DFT results

r2SCAN gives BaAu2Ga2Sn (P-3m1) a mean Bader charge on barium atoms of 1.27 e, a mean Bader charge on gold atoms of -1.00 e, a mean Bader charge on gallium atoms of 0.16 e and a mean Bader charge on tin atoms of 0.41 e.